Simulation summary

| compound | space group | functional | remark | total magnetic moment per atom [μ_B/atom] |
|---|---|---|---|---|
| La3BiO4S2 | No. 156 | r²SCAN+rVV10 | - | 0.00 |
| Ti2OsIr2Ge2 | No. 160 | r2SCAN | - | 0.00 |
| Ta8Mo4AsSe23 | No. 8 | r²SCAN+rVV10 | the magnetic order is undecided | 0.02 |
| Li2Cu2HgZnSnSiS8 | No. 3 | r2SCAN | - | 0.00 |
| SrCaNi | Cmcm | BEEF-vdW | - | 0.00 |
| filled skutterudite YFe4P12 | - | r2SCAN | - | 0.00 |
| Mo2IrPt | No. 51 | r2SCAN | - | 0.00 |
| KSr3N6 | No. 129 | r²SCAN+rVV10 | - | 0.00 |